First-principles data

- YInSc4Ga2N8 (C222): GGA-PBE conduction-band effective mass 0.25 m_0
- Sb2Y3Al3N8 (Pm): GGA-PBEsol (remark: doubtful) conduction-band effective mass 0.70 m_0